compound; method; remark; result
interface between largely disordered Ba3Nb and amorphous ZrO2, interfacial oxygen 4.5 nm⁻²; r²SCAN with HSE06 band edges; "a learned potential made the glass; doubtful"; hole injection barrier 4.385 eV
TaPd2 contact on AlAs(001); r2SCAN; -; γ_int 0.62 J m⁻²
rhombohedral NiS(11-20) on tetragonal Ta2Se(001); r²SCAN+rVV10; -; "interfacial work of separation 0.51 J m⁻²; shortest film–substrate distance 2.98 Å; Φ(NiS) − Φ(Ta2Se) 2.00 eV"
amorphous Mg0.8Ta0.2O1.3 on 4H-SiC; r2SCAN; a learned potential made the glass; "dielectric film density 4.536 g/cm³; insulator ε∞ 3.135"
cubic C(111) on rhombohedral Bi2Te3(0001); r²SCAN+rVV10; -; shortest film–substrate distance 2.53 Å
tetragonal Ba2ZrO4(001) on anti-Ruddlesden-Popper Ca4P2O(001); r²SCAN+rVV10; -; "interfacial work of separation 0.76 J m⁻²; shortest film–substrate distance 2.36 Å; dipole-induced potential shift at the interface -2.04 eV"
crystalline Zr3Hf on amorphous ZrO2 with 4.5 O/nm² between them; r2SCAN; "a learned potential made the glass; this method failed its lab check"; effective work function of the metal on the dielectric 3.404 eV
Hf2Ni on Ga2AsSb(001); r²SCAN with HSE06 band edges; this method failed its lab check; "electron injection barrier 0.09 eV; hole injection barrier 0.32 eV"